Computed values

orthorhombic RuB2, Y on the Ru site (Y_Ru), substituted fraction x = 1/8 by r2SCAN+SOC (remark: doubtful: it includes the strain energy of another functional's geometry) -> energy of substitution 3.25 eV